{"formula": "diamond cubic Si", "sg": "Fd-3m", "case": "interstitial Ti, charge +1, spin 3/2, about Td symmetry", "xc": "DD-PBE0 on HSE06 geometries", "total spin population on the Si atoms [electrons]": 1.59, "total spin population on the Ti atoms [electrons]": 1.40}